Computed values

Calculations on a (2 0 1)-oriented Be3CdS4 surface in No. 4 with r2SCAN+rVV10 yield a surface energy σ of 0.70 J/m^2.